First-principles data

Within HSE06 hybrid DFT, the point defect Be_{Sn} in Cu3 Sn1 in P63/mmc (1 out of 6) (remark: doubtful: it includes the strain energy of another functional's geometry) is found to have a substitution energy of 0.86 eV. Within r2SCAN meta-GGA, the (11-20) face of Al4 Ir1 Ni2 Rh1 in R-3m (film thickness 10.4 Å) is found to have a D(E) averaged from about 0.2 eV below to about 0.2 eV above E_F of 0.392 states/eV per atom. Within r2SCAN meta-GGA, the neutral point defect O_{i} in Al2 Au2 Y1 in I4/mmm (25-atom supercell) is found to have a maximum host-atom displacement of 0.609 Å. Within BLYP, the point defect Se_{F} (2-fold site) in Ba1 F5 Y1 in C2/c (1 out of 20) is found to have a total magnetic moment per cell of 1 μ_B and a maximum local spin moment of 0.775 μ_B. Cl substituting for Se (site 1 of 7) in ZrSn3SSe7 in P1 (1 in 14) was studied in rVV10, where its substitution energy equals -1.61 eV. A sheet of AgC2S2O6F6 in P-1 (2 layers) was studied in rVV10, where its D(E) averaged from about 0.2 eV below to about 0.2 eV above E_F equals 0.149 states/eV per atom. Within r2SCAN+D3(BJ)-ATM, the (0 0 1) face of C1 N2 Ti6 in P42/mnm (film thickness 18.2 Å) is found to have a D(E) averaged from about 0.2 eV below to about 0.2 eV above E_F of 0.651 states/eV per atom. The (11-20) face of Ga4 Pd1 Rh2 Y1 in R-3m (film thickness 6.3 Å) was studied in DFT (PBEsol), where its surface energy γ equals 1.45 J m⁻². The point defect P_{Se} in Ba4 Bi1 Se2 in I41/amd (1 out of 8) was studied in r2SCAN+SOC (remark: doubtful: it includes the strain energy of another functional's geometry), where its substitution energy equals 1.17 eV. Within r2SCAN+rVV10, the point defect Se_{O} (3-fold site) in Mn1 Na2 O6 Te1 in R3 (1 out of 24) is found to have a total magnetic moment per cell of 12 μ_B and a maximum local spin moment of 2.672 μ_B. Within optB88-vdW, a neutral Pd-on-Cu antisite in PdCuSn4 in Fmmm (24-atom cell) is found to have a D(E) averaged from about 0.4 eV below to about 0.4 eV above E_F of 0.424 states/eV per atom. Within HSE06 hybrid DFT, the neutral point defect S_{Te} (site 6 of 6) in Mo1 S1 Te3 W1 in P3m1 (48-atom supercell) is found to have a calculated largest E_g near the Fermi energy of 0.292 eV and a calculated energy gap between occupied and unoccupied states of 0.292 eV.